Computed values

With r2SCAN+rVV10, we obtain for orthorhombic CsPbBr3 (Pnma) a density of 4.92 g/cm³, an energy above competing phases of 14 meV/atom and a cohesive energy of 3.14 eV/atom. Measurements on it find a density of 4.86 g/cm³ (orthorhombic).